Calculated properties

[r²SCAN] Ba4HfO6 (space group R-3c), temperature: 300, carriers: electrons, doping: 19: P-wave modulus (AMSET input) = 137 GPa
[r²SCAN] Cu2CdGeSeS3 (space group Cm), temperature: 300, carriers: electrons, doping: 19: P-wave modulus (AMSET input) = 112 GPa